Calculated properties

Formula & Symmetry & System & Theory & Remark & Result \\
\hline
β-Si₃N₄ & - & C–Ge defect pair (C_Si–Ge_Si), total magnetization (μB): 1 for q = -1, 0 for q = -2 & HISS + one-dimensional multiphonon theory with HSE06 coupling & from an extrapolated curve; other routes probably dominate; such values missed their lab check badly, and real capture can be far faster & σ_p (direct multiphonon, 300 K, q = -2) 9e-21 cm² \\
gallium nitride (GaN) & P6₃mc & calcium on the gallium sublattice at a threading screw dislocation with b = [0001], b = [0001], u = [0001], lowest-energy core of those found, linear defect density 1/(10.4 Å) & DFT (r2SCAN) & - & nearest-neighbour distance of Ca in the bulk, charge state -1 2.22 Å; q_Löwdin(Ca), bulk, defect charge -1 1.83 e \\